Computed values

Compound & Symmetry & Case & measured & Theory & Remark & Result \\
\hline
Mn₆RuPtN₂ & P4/mmm & - & - & WC & doubtful & density of states within about 0.2 eV of the Fermi level 0.850 states/eV per atom; spin polarisation near the Fermi level 30.13 %; largest spin moment on one atom 2.690 μB \\
β1-SiNi₃ & - & - & - & PBEsol & doubtful & density of states within about 0.2 eV of the Fermi level 0.449 states/eV per atom \\
Au3Mg & Pm-3m & - & - & PBE & - & density of states within about 0.2 eV of the Fermi level 0.325 states/eV per atom; mean Fermi velocity 10.62 10⁵ m/s; shear modulus (Hill average) 26.41 GPa; Young's modulus (Hill average) 73.42 GPa; elastic constant C11 129.2 GPa; elastic constant C12 102.6 GPa \\
TiPdNi₂Si₄ & Pm & - & - & r2SCAN & - & density of states within about 0.2 eV of the Fermi level 0.520 states/eV per atom \\
AgNiAl₃ & R3m & - & - & r2SCAN & - & density of states within about 0.2 eV of the Fermi level 0.464 states/eV per atom \\
TiAl3O6 & R3 & - & - & PW91 & - & density of states within about 0.2 eV of the Fermi level 0.447 states/eV per atom; spin polarisation near the Fermi level 100 %; largest spin moment on one atom 0.785 μB \\
hcp hafnium & P6₃/mmc & under biaxial strain of +0.75% in the (101̄0) plane & - & PBEsol & - & density of states within about 0.2 eV of the Fermi level 0.810 states/eV per atom; mean Fermi velocity 3.871 10⁵ m/s; energy relative to the unstrained cell 1.737 meV/atom; mean in-plane stress, positive in tension 1.700 GPa \\
Nb₂V₂CN₃ & Imm2 & uniaxial [001] strain of +3% & - & PBE & - & density of states within about 0.2 eV of the Fermi level 0.499 states/eV per atom \\
LaFeO3 & Pm-3m & - & LaFeO3 (Pnma): ordered moment = 4.6 μB (for Fe) & r2SCAN & - & density of states within about 0.2 eV of the Fermi level 0.320 states/eV per atom; spin polarisation near the Fermi level -42.02 %; largest spin moment on one atom 3.382 μB \\
diamond-cubic tin & - & at 1.5 GPa & - & PBEsol+SOC & - & density of states within about 0.2 eV of the Fermi level 0.052 states/eV per atom \\
HgI (mercurous iodide) & P6₃mc & - & - & r²SCAN+D3(BJ) & doubtful & density of states within about 0.2 eV of the Fermi level 0.410 states/eV per atom; mean Fermi velocity 3.392 10⁵ m/s \\
SrInBi & P6₃/mmc & - & - & PBE & - & density of states within about 0.2 eV of the Fermi level 0.377 states/eV per atom \\
MoTiSe₃Te & - & free-standing 2D crystal & - & PBE & - & density of states within about 0.2 eV of the Fermi level 0.516 states/eV per atom \\
fcc iridium & Fm3̄m & - & shear modulus = 208 GPa (293 K), Young's modulus = 528 GPa (fcc, 293 K), C11 = 599.47 GPa (single crystal, 298 K), C12 = 242 GPa (fcc, 298 K) & TPSS & - & density of states within about 0.2 eV of the Fermi level 0.946 states/eV per atom; mean Fermi velocity 7.677 10⁵ m/s; shear modulus (Hill average) 235.4 GPa; Young's modulus (Hill average) 582.4 GPa; elastic constant C11 616.4 GPa; elastic constant C12 244.7 GPa \\
PbBi & C2/m & - & - & TPSS & - & density of states within about 0.2 eV of the Fermi level 0.542 states/eV per atom \\
WTe₂ (tungsten ditelluride) & - & free-standing 2D crystal, +1% in-plane uniaxial strain perpendicular to the shortest lattice vector & - & WC & - & density of states within about 0.2 eV of the Fermi level 0.176 states/eV per atom; energy relative to the unstrained cell 1.443 meV/atom; uniaxial stress, positive in tension 1.099 N/m \\
Na₆CSe & P6̄m2 & - & - & AM05 & - & density of states within about 0.2 eV of the Fermi level 0.221 states/eV per atom \\
C15 HfW₂ & - & - & - & LDA+SOC & - & density of states within about 0.2 eV of the Fermi level 0.493 states/eV per atom \\
CuAl2-type Zr₂Fe & - & [100] axis strained by +1.5%, remaining dimensions unchanged & - & SCAN & - & density of states within about 0.2 eV of the Fermi level 0.877 states/eV per atom \\
GeBiInSe4 & I-4m2 & - & - & PBEsol & doubtful & density of states within about 0.2 eV of the Fermi level 0.135 states/eV per atom \\
Ti₃Sn & Fm3̄m & - & - & PBE & - & density of states within about 0.2 eV of the Fermi level 0.857 states/eV per atom; mean Fermi velocity 2.155 10⁵ m/s; spin polarisation near the Fermi level -31.38 %; largest spin moment on one atom 1.347 μB \\
CuCo & R-3m & - & - & vdW-DF-cx & - & density of states within about 0.2 eV of the Fermi level 1.030 states/eV per atom; mean Fermi velocity 3.259 10⁵ m/s; spin polarisation near the Fermi level -65.01 %; largest spin moment on one atom 1.492 μB \\
AgInOSe & P3m1 & - & - & LDA & - & density of states within about 0.2 eV of the Fermi level 0.480 states/eV per atom \\
NbNiSi & F4̄3m & under biaxial strain of -2.25% in the (111) plane & - & r2SCAN & - & density of states within about 0.2 eV of the Fermi level 0.816 states/eV per atom; mean Fermi velocity 3.446 10⁵ m/s \\
CaCu₃Zn₂ & Cmmm & under biaxial strain of -1% in the (010) plane & - & WC & - & density of states within about 0.2 eV of the Fermi level 0.429 states/eV per atom; energy relative to the unstrained cell 1.947 meV/atom; mean in-plane stress, positive in tension -1.993 GPa \\
ordered Hf₀.₅Zr₀.₅C & R3̄m & +1.12% [11̄00]/[112̄0] shear strain & - & PBE & - & density of states within about 0.2 eV of the Fermi level 0.147 states/eV per atom; energy relative to the unstrained cell 0.882 meV/atom; shear stress 1.953 GPa \\
NbTaN2 & P-6m2 & - & - & LDA & - & density of states within about 0.2 eV of the Fermi level 0.187 states/eV per atom; mean Fermi velocity 4.741 10⁵ m/s \\
TiVSi4 & F222 & at 3 GPa & - & PBEsol & - & density of states within about 0.2 eV of the Fermi level 0.321 states/eV per atom \\
Ag2PbSnS4 & C2/m & +1.6% uniaxial strain along [100] & - & LDA & - & density of states within about 0.2 eV of the Fermi level 0.223 states/eV per atom \\
Nb2Se5 & I4/mmm & - & - & PBE & - & density of states within about 0.2 eV of the Fermi level 0.533 states/eV per atom \\
Hf2V2CN3 & C2/m & +3% biaxial strain in the (100) plane, other dimensions held & - & r2SCAN & - & density of states within about 0.2 eV of the Fermi level 0.555 states/eV per atom; energy relative to the unstrained cell 35.28 meV/atom; mean in-plane stress, positive in tension 16.80 GPa \\
V₃Te₄ & C2/m & - & - & LDA & - & density of states within about 0.2 eV of the Fermi level 0.759 states/eV per atom; spin polarisation near the Fermi level 10.52 %; largest spin moment on one atom 1.746 μB \\